HISS predicts that an O vacancy near the interface of SiO2 on Si-strained Si0.5Ge0.5(001) (0.1 Å into the Si0.5Ge0.5 from interface 2, site bonded to 2 Si) (remark: one site in one model; shallow levels aren't counted) has a lowest-energy charge state over the entire Si0.5Ge0.5 bandgap of 0.00 e.